DFT results

Within HSE06+D3, Cu<sub>3</sub>LiI<sub>4</sub> (Pnma) is found to have a total magnetic moment per atom of 0.00 Bohr magnetons per atom.

The (105) face of praseodymium disilicide (I4<sub>1</sub>/amd) was studied in r2SCAN, where its γ<sub>surf</sub> equals 0.69 J/m².

Within r2SCAN, Hf<sub>4</sub>NaN<sub>5</sub> (Immm) is found to have a V/N of 11.7 Å³ per atom.

Ga<sub>2</sub>CuLiO<sub>4</sub> (Pc) (spin polarization neglected) was studied in HSE06, where its calculated energy band gap equals 1.62 eV.

Re<sub>2</sub>Mo<sub>2</sub>Ta<sub>4</sub>O<sub>23</sub> (R32) was studied in r2SCAN+rVV10, where its theoretical density equals 6.43 g cm⁻³, its energy relative to competing phases equals 32 meV atom⁻¹ and its cohesive energy per atom equals 6.49 eV per atom.

Within r2SCAN, LaPaSe2 (R-3m) is found to have a surface energy weighted by Wulff facet area fractions of 0.60 J/m², a percentage of total facet area from the dominant form in the equilibrium morphology of 100 %, a degree of flatness of the equilibrium particle shape of 1, an elongation of the equilibrium morphology of 1.07, an ECS sphericity of 0.81 and a formation energy of a 5 nm nanoparticle of -1.625 eV per atom.

AlFeCo<sub>2</sub> (Fm-3m) was studied in r2SCAN, where its E<sub>form</sub> of the lowest-energy stoichiometric antisite pair equals 0.34 eV.

The (0001) face of WZnN<sub>2</sub> (P6<sub>3</sub>/mmc) was studied in r2SCAN, where its γ<sub>surf</sub> equals 1.69 J/m².